Calculated properties

La<sub>5</sub>ZnPb<sub>3</sub> [P6<sub>3</sub>/mcm, #193], -0.8% equibiaxial strain in (0001)
functional: PET-OMAD-S (machine-learned potential)
V/N: 30 Å³ per atom

Hf<sub>3</sub>Fe<sub>2</sub>Ni [P4/mmm, #123]
functional: PET-OMat-S (machine-learned potential)
V/N: 16 Å³ per atom

Li<sub>6</sub>TaBiO<sub>8</sub> [Fmm2, #42], uniaxially strained by -1% along [010]
functional: PET-OMat-S+D3(BJ) (machine-learned potential)
V/N: 10 Å³ per atom

SmB5C [P4mm], +1% biaxial strain in the (001) plane
functional: PBEsol
V/N: 10 Å³ per atom